Formula; Case; Functional; Remark; Quadrupole coupling C_Q of ¹⁷O [MHz]
a-GaZnO (Ga:Zn = 1:5); "O atom (bonded to 1 Ga and 2 Zn; 2.97 Å from the defect) at an O vacancy holding one H (charge +1; as H on metal; the missing O was bonded to 4 Zn; nearest metals Zn at 1.8 Å, Zn at 1.9 Å, Zn at 1.9 Å, Zn at 2.7 Å and Ga at 3.8 Å)"; HSE06 on r2SCAN geometries; "such values missed their lab check; a learned potential made the glass"; -3.83
amorphous phase of In-Ga-Zn-O with 4:2:3 cation stoichiometry; O atom (bonded to 2 In, 1 Ga and 1 Zn at 1.86 to 2.27 Å), defect-free quenched configuration #1; HSE06 on r2SCAN geometries; "such values missed their lab check; a learned potential made the glass"; 3.28
a-InZnO (In:Zn = 1:1); "O atom (bonded to 3 In and 1 Zn; 2.90 Å from the defect) at an O vacancy holding two H (charge +2; as one H on metal and a hydroxyl; the missing O was bonded to 3 In and 1 Zn; nearest metals Zn at 1.9 Å, In at 2.2 Å, In at 2.2 Å, In at 2.7 Å and Zn at 3.3 Å)"; HSE06 on r2SCAN geometries; "such values missed their lab check; a learned potential made the glass; the structure isn't a minimum in HSE06"; 3.95
amorphous phase of In-Ga-Zn-O with 1:2:1 cation stoichiometry; "O atom (bonded to 3 Ga; 2.93 Å from the defect) at an O vacancy (charge 0; the missing O was bonded to 1 In and 2 Ga; nearest metals Ga at 1.4 Å, In at 1.7 Å, Ga at 2.9 Å, Zn at 3.3 Å and Ga at 3.4 Å)"; HSE06 on r2SCAN geometries; "such values missed their lab check; a learned potential made the glass"; 3.66
amorphous phase of In-Ga-Zn-O with 3:1:1 cation stoichiometry; "O atom (bonded to 3 In and 1 Zn; 2.37 Å from the defect) at interstitial H (charge -1; as a hydroxyl; nearest metals In at 2.7 Å, In at 2.8 Å, In at 2.9 Å, Ga at 2.9 Å and Zn at 3.1 Å)"; LAK on r2SCAN geometries; "such values missed their lab check; a learned potential made the glass; it may ionize in a larger cell; metals trap two of the electrons, and in HSE06 such forms are almost never as stable as charge +1; includes a lasting rearrangement of the glass"; 4.32
amorphous phase of In-Ga-Zn-O with 1:1:2 cation stoichiometry; "O atom (bonded to 2 In, 1 Ga and 1 Zn; 3.28 Å from the defect) at interstitial H (charge -1; as H on metal; nearest metals Zn at 1.7 Å, In at 1.9 Å, Zn at 3.2 Å, Ga at 3.3 Å and Ga at 3.3 Å)"; HSE06 on r2SCAN geometries; "such values missed their lab check; a learned potential made the glass; usually not the lowest form at this charge"; -3.35
a-InZnO (In:Zn = 1:2); O atom (bonded to 3 In and 1 Zn at 2.02 to 2.20 Å), defect-free quenched configuration #2; HSE06 on r2SCAN geometries; "such values missed their lab check; a learned potential made the glass"; -2.31
amorphous Ga2O3; O atom (bonded to 3 Ga at 1.83 to 1.95 Å), defect-free quenched configuration #2; HSE06 on r2SCAN geometries; "such values missed their lab check; a learned potential made the glass"; 7.00